Si-terminated NiSi2(111) surface with one Si atom at 1.4 Å depth replaced by Ir by RPBE on rescaled rev-vdW-DF2 geometries (remark: the same calculation in rev-vdW-DF2 missed its lab check on pure metals) → substitutional formation energy E_form (Ir supplied by solid iridium, Si removed to solid silicon) 0.08 eV, energy of the impurity at this site relative to the same kind of site 4.6 Å deep (negative means more stable here) 0.20 eV